DFT results

With rev-vdW-DF2, we obtain for the CH3C(CH2)CH2 adsorbate on Ru(10-15) (remark: this method missed its lab check) an E_form using CH4 gas and H2 gas as references of 1.53 eV.
With r²SCAN, we obtain for a-InGaZnO_x (In:Ga:Zn = 3:1:2) (remark: a learned potential made the glass) a percentage of 3-coordinated O of 36 %, a percentage of 4-coordinated O of 64 % and a percentage of 5-coordinated O of 0 %.
Calculations on an In atom (neighbours O at 2.12, 2.19, 2.19, 2.21 and 2.28 Å; H at 1.79 Å; nearest metal Ga at 2.96 Å; 1.79 Å from the defect) at interstitial H (charge -1; as H on metal; nearest metals In at 1.8 Å, In at 1.8 Å, Ga at 2.7 Å, Ga at 3.1 Å and In at 3.2 Å) in amorphous form of InGaZnO4 with LAK on r2SCAN geometries (remark: such values missed their lab check, which had only other elements; a learned potential made the glass; usually not the lowest form at this charge) yield a C_Q (e²qQ/h) of ¹¹⁵In of -199 MHz and an electric field gradient asymmetry parameter of 0.64.
Calculations on an ordered alloy with As on 1 of 16 Si sites in Si (Fd-3m) (neutral Si15As cell of symmetry F-43m, in shear on (111) along [11-2], other stresses relaxed) with r²SCAN yield a relative volume change at 38.5% shear strain of -5.2 %, a relative volume change at 42% shear strain of -6.3 %, a relative volume change at 45.5% shear strain of -7.5 % and a relative volume change at 49% shear strain of -8.8 %.
With r2SCAN-D4//ωB97X-D3(BJ), we obtain for the formation of HfCl3 and SiH3Cl from HfCl4 and SiH3 via gas-phase abstraction (remark: the same calculation in ωB97M-V missed its lab check on transition metals' reaction enthalpies; strong spin-orbit coupling is left out) an enthalpy change from reactants to products at 298 K of 54.3 kJ/mol.
Calculations on the reaction Mo(NH)Cl4* + H* → Mo(NH)Cl3* + HCl* on Mo/N-terminated β-Mo2N(001) with rev-vdW-DF2 (remark: this method missed its lab check; close to its periodic image, so may depend on the cell's size; only an estimate, as no saddle converged) yield an E_a relative to separately adsorbed reactants of 3.09 eV.
Calculations on Rh_2/α-cristobalite SiO2(101), F coverage 4.9 per nm² (best structure from the search, no reaction with the substrate) with GGA-PBEsol (remark: the same calculation in r2SCAN+rVV10 missed its lab check; rests on an intact structure that is metastable against reacting with the surface; the flat form isn't level) yield a ΔE per atom relative to bulk metal of 4.63 eV and a cohesive energy per atom of the adsorbed cluster, including its bonding to the surface, vs. free atoms (positive = bound) of 2.04 eV.
Calculations on the reaction aniline → C6H6N* + H* (by C-H scission) on clean copper (110) surface (1.08 nm² supercell, gas pressure 10 Pa) with transition-state theory on optB88-vdW//r2SCAN+rVV10 (remark: r2SCAN+rVV10 missed its lab check on sticking probabilities; assumes that the H is carried off; with estimated vibrations) yield a log10 of the net turnover frequency in s⁻¹ at 150 °C, neglecting competing reactions of -1.8, a log10 of the net turnover frequency in s⁻¹ at 250 °C, neglecting competing reactions of -1.3, a log10 of the net turnover frequency in s⁻¹ at 350 °C, neglecting competing reactions of -1.2 and a log10 of the net turnover frequency in s⁻¹ at 450 °C, neglecting competing reactions of -1.1.